Computed values

Cd2Mg3S3Se2 (Imm2, #44), biaxially strained by +0.8% in the (010) plane; optB88-vdW; mean electron effective mass 0.19 electron masses